Computed values

Sc3Ag2Zn2 (Immm), (114) surface
functional: r²SCAN
surface energy σ: 1.31 J/m^2

Cu4Si4Y3 (Immm, #71), (121) slab
functional: r²SCAN
surface energy σ: 1.39 J/m^2